DFT results

When orthorhombic ordered Rb0.5K0.5BrF (Cmcm) (biaxial ε∥ = -1.5%, (100) plane) is calculated with HISS, the calculated band gap is 4.16 eV.
We ran HISS on trigonal CrSrF6 (P312) (at the lattice parameters of SrMoF6) and found that its calculated band gap is 4.59 eV.
We ran LDA on Co5Al4Pb (P4/mmm) and found that its calculated band gap is 0.00 eV.
When tetragonal MgKAs (P4/nmm) is calculated with evGW0@PBEsol, the calculated band gap is 2.16 eV.